Simulation summary

formula; space group; case; functional; E_vac − E_F [eV]
Ti₃Fe₂Co₄GaGe₂; P3m1; (112̄0) face; r2SCAN; 4.42
Rh₂TiGe; I4/mmm; (102) face; r2SCAN; 3.91